compound  space group  system  theory  result
cubic K₂SnBr₆  -  +1.5% biaxial strain parallel to (001), zero out-of-plane strain  PBEsol  mean nearest-neighbor separation 2.867 angstrom; minimum first-shell coordination distance d_min of Sn 2.611 angstrom; largest Sn–ligand distance in the first coordination shell 2.618 angstrom
Ba₂NF  P3̄m1  +4.5% biaxial strain parallel to (0001), zero out-of-plane strain  PBEsol  electron effective mass 0.30 m_e